Calculations on a neutral Si vacancy in beta-Si3N4 (P63/m) (28-atom cell, N-rich) with PBE yield a formation energy E_f of 8.7 eV.

Calculations on a neutral Zr vacancy (site 1 of 2) in NbZr3O8 (Pmm2) (24-atom cell, μ_i = μ_i(pure element)) with PBE yield a formation energy E_f of 7.7 eV.

With PBE, we obtain for a neutral C vacancy (site 4 of 4) in ordered Ge0.25Si0.75C (P3m1) (32-atom cell, μ_i = μ_i(pure element)) a formation energy E_f of 3.9 eV.

With PET-MAD-S 1.6 (machine-learned potential), we obtain for a neutral Ga vacancy (next to 3 N and 1 P) in Ga2NP (R3m) (28-atom cell, μ_i = μ_i(pure element)) a formation energy E_f of 3.9 eV.

With MACE-MPA-0 (machine-learned potential), we obtain for a neutral Ir vacancy in IrPdGe (P4/nmm) (24-atom cell, μ_i = μ_i(pure element)) a formation energy E_f of 0.1 eV.

Calculations on a neutral Si vacancy (site 5 of 7) in ordered Sn0.125Si0.875C (Pm) (32-atom cell, μ_i = μ_i(pure element)) with r²SCAN yield a formation energy E_f of 6.7 eV.

Calculations on a neutral S vacancy (site 5 of 5) in ZnS (Cm) (in the zinc-rich limit, using a cell of 30 atoms) with r²SCAN yield a formation energy E_f of 2.1 eV.

With LDA, we obtain for a neutral vanadium vacancy in VO2(R) (in the oxygen-rich limit, using a cell of 24 atoms) a formation energy E_f of -3.0 eV.

With PBEsol, we obtain for a neutral Al vacancy (site 2 of 4) in InAl2N3 (Cm) (36-atom cell, μ_i = μ_i(pure element)) (remark: doubtful: it includes the strain energy of another functional's geometry) a formation energy E_f of 9.3 eV.

With PBE, we obtain for a neutral Se vacancy in ordered PbS0.5Se0.5 (R-3m) (28-atom cell, μ_i = μ_i(pure element)) (remark: doubtful) a formation energy E_f of 1.9 eV.

With LDA, we obtain for a neutral Al interstitial in GaAl3B2N6 (Cm) (36-atom cell, from the pure elements) (remark: doubtful: it includes the strain energy of another functional's geometry) a formation energy E_f of 1.9 eV.

Calculations on a neutral interstitial F atom in Sn2GeSe6 (C2/m) (27-atom cell, μ_i = μ_i(pure element)) with LDA (remark: doubtful: it includes the strain energy of another functional's geometry) yield a formation energy E_f of -2.7 eV.

Calculations on a neutral interstitial C atom in CoNi2S4 (I4_1/amd) (28-atom cell, μ_i = μ_i(pure element)) with LDA (remark: doubtful: it includes the strain energy of another functional's geometry) yield a formation energy E_f of 3.0 eV.

With MACE-MPA-0 (machine-learned potential), we obtain for neutral Al on the Ti site in H-phase Ti2AlN (32-atom cell, μ_i = μ_i(pure element)) a formation energy E_f of 1.7 eV.

With r²SCAN, we obtain for a neutral Te vacancy in defect chalcopyrite CdGa2Te4 (35-atom cell, μ_i = μ_i(pure element)) (remark: doubtful: it includes the strain energy of another functional's geometry) a formation energy E_f of 2.2 eV.

With PBE, we obtain for neutral Ga on the Tl site in ZnTlGaO4 (R3m) (28-atom cell, μ_i = μ_i(pure element)) a formation energy E_f of -2.5 eV.

With PBEsol, we obtain for a neutral Si vacancy (site 2 of 8) in ordered Ge0.2Si0.8 (R3m) (in the germanium-rich limit, using a cell of 40 atoms) (remark: doubtful) a formation energy E_f of 3.1 eV.

With PET-MAD-S 1.6 (machine-learned potential), we obtain for neutral K on the Rb site in KRbSn2O3 (R-3m) (28-atom cell, μ_i = μ_i(pure element)) a formation energy E_f of 0.0 eV.

With SevenNet-l3i5 (machine-learned potential), we obtain for a neutral Ge vacancy in ordered Sn0.5Ge0.5O2 (Cmmm) (24-atom cell, μ_i = μ_i(pure element)) a formation energy E_f of 11.1 eV.

Calculations on a neutral W vacancy (site 1 of 3) in ordered W0.5Mo0.5Si2 (P2) (36-atom cell, μ_i = μ_i(pure element)) with PET-MAD-S 1.6 (machine-learned potential) yield a formation energy E_f of 2.2 eV.

With PBE, we obtain for a neutral O self-interstitial in rutile CrO2 (in the oxygen-rich limit, using a cell of 24 atoms) (remark: doubtful: it includes the strain energy of another functional's geometry) a formation energy E_f of 3.3 eV.

Calculations on neutral Nb on the Mo site in NbW2Mo (C2/m) (32-atom cell, μ_i = μ_i(pure element)) with PBE (remark: doubtful) yield a formation energy E_f of -0.1 eV.

Calculations on a neutral Si self-interstitial in orthorhombic PtSi (in the platinum-rich limit, using a cell of 32 atoms) with PET-MAD-S 1.6 (machine-learned potential) yield a formation energy E_f of 5.3 eV.

With r²SCAN, we obtain for a neutral Pt vacancy in PtPdGeSi (Pmc2_1) (32-atom cell, μ_i = μ_i(pure element)) (remark: doubtful: it includes the strain energy of another functional's geometry) a formation energy E_f of 1.7 eV.